First-principles data

With r²SCAN+rVV10, we obtain for SrCeCuSe4 [P21/m, monoclinic] a mean Bader atomic volume of strontium of 18.9 Å3, a mean Bader atomic volume of cerium of 19.7 Å3, a mean Bader atomic volume of copper of 13.3 Å3 and a mean Bader atomic volume of selenium of 29.8 Å3. Calculations on Sr4RhZn3 [Pmm2, orthorhombic] with r2SCAN meta-GGA yield a n(Rh 4d) per atom summed over filled states of 9.1, a Rh 4d-band center vs. E_F (occupied states) of -1.68 eV, a n(Zn 3d) per atom summed over filled states of 10 and a Zn 3d-band center vs. E_F (occupied states) of -7.28 eV. With r²SCAN+rVV10, we obtain for Pt2IrO6 [C2/m, monoclinic] a B/G of 1.76, a longitudinal sound velocity of 3.99 km s⁻¹, a transverse wave speed c_T of 2.27 km s⁻¹, a Debye sound velocity v_D of 2.52 km s⁻¹, a Debye characteristic temperature of 331 K and a theoretical minimum κ_L of 0.92 W/m·K. With r²SCAN+U+rVV10, we obtain for Cs2CrCl6 [P63mc, hexagonal] an average volume per atom of 28 Å^3/atom. With r2SCAN meta-GGA, we obtain for Ta2RhPt6 [C2/m, monoclinic] a reflectance trough wavelength of 480 nm and a R_min at the reflectivity dip of 54 %. Calculations on W2As3 [C2/m, monoclinic] with r2SCAN meta-GGA yield a Drude plasma frequency of 2.38 eV, a Fermi-surface rms average of v_F of 3.33 ×10⁵ m/s, an electrical resistivity times electron MFP of 30.6 ×10⁻¹⁶ Ω m², a minimum plasma frequency of 2.09 eV, an ω_p,max of 2.66 eV and a ρλ product along the best axis of 25.2 ×10⁻¹⁶ Ω m². Calculations on K2RuCl4F2 [C2/m, monoclinic] with r2SCAN meta-GGA yield an effective mass of holes in the b direction of 1.6 m_e. Calculations on CaZn10Ga2 [Fmmm, orthorhombic] with r2SCAN meta-GGA yield an ε_2 at 0.5 eV excluding the intraband (Drude) term of 86, an ε_2 at 0.75 eV excluding the intraband (Drude) term of 101, an ε_2 at 1 eV excluding the intraband (Drude) term of 88, an ε_2 at 1.25 eV excluding the intraband (Drude) term of 72, an ε_2 at 1.5 eV excluding the intraband (Drude) term of 51 and an ε_2 at 2 eV excluding the intraband (Drude) term of 34. Calculations on BaSrMgSb2 [Cmc21, orthorhombic] with r²SCAN+rVV10 yield an electron effective mass along a of 0.15 m_e, an electron effective mass along c of 0.66 m_e and a m_e*[010] of 0.77 m_e. With r2SCAN meta-GGA, we obtain for NbO-type tungsten mononitride (remark: metallic, and in good metals electrons carry most of the heat) a κ_e (Wiedemann–Franz, 300 K) of 38 W/m·K, a B/G of 1.53, a longitudinal sound velocity of 7.00 km s⁻¹, a transverse wave speed c_T of 4.14 km s⁻¹, a Debye sound velocity v_D of 4.59 km s⁻¹, a Debye characteristic temperature of 605 K and a theoretical minimum κ_L of 1.7 W/m·K. With r²SCAN+rVV10 shifted to the HSE06 gap, we obtain for ZrSe2S [P21/m, monoclinic] a long-wavelength limit of the optical refractive index n_∞ of 3.06, a high-frequency dielectric constant ε_∞ of 9.36, an index of refraction at 589 nm of 3.52, a long-wavelength birefringence of 0.707, a refractive-index anisotropy at 589 nm of 1.015 and an energy at which direct absorption first reaches 1 per micrometre of 1.66 eV. Calculations on CaScInGa [P4mm] with r2SCAN meta-GGA yield a shear modulus of 29.6 GPa, an E of 75.2 GPa, a Poisson's coefficient ν of 0.27, a calculated density of 4.84 g/cc, a bulk modulus (K) of 54.7 GPa and an elastic anisotropy index Aᵁ of 2.8.